monoclinic WMo2Al8 (No. 12) / r2SCAN meta-GGA / ΔEf: -0.32 eV/atom
triclinic Bi3Sb5O14 (No. 1) / r2SCAN meta-GGA / ΔEf: -1.36 eV/atom